* Al1 Ga3 In4 N8 (space group #6), -1% isotropic strain within the (001) plane: PET-OMAD-S (machine-learned potential) volume 13.0 Å³/atom